1. LiSr2(CN2)Br3 (space group Fd-3m), Tm on Sr's site, in the growth that favours it most: r2SCAN with HSE06 band edges (remark: further charges may be stable) formation energy (charge +1, Fermi level at VBM) -1.72 eV
2. rock-salt SrTe (space group No. 225), barium on the strontium site, in the growth environment that most promotes this defect: r2SCAN+rVV10 with HSE06 band edges formation energy (charge 0, Fermi level at VBM) 0.22 eV
3. SrGeTeO₆ (space group No. 149), nitrogen on the oxygen site, in the growth environment that most promotes this defect: r2SCAN with HSE06 band edges formation energy (charge +3, Fermi level at VBM) 0.83 eV, formation energy (charge +2, Fermi level at VBM) 1.32 eV, formation energy (charge 0, Fermi level at VBM) 4.06 eV, formation energy (charge -1, Fermi level at VBM) 7.20 eV
4. Rb2PtCl6 (space group Fm-3m), Nd on Pt's site, in the growth that favours it most: r2SCAN+rVV10 with HSE06 band edges formation energy (charge +1, Fermi level at VBM) 2.48 eV, formation energy (charge 0, Fermi level at VBM) 2.51 eV, formation energy (charge -1, Fermi level at VBM) 3.61 eV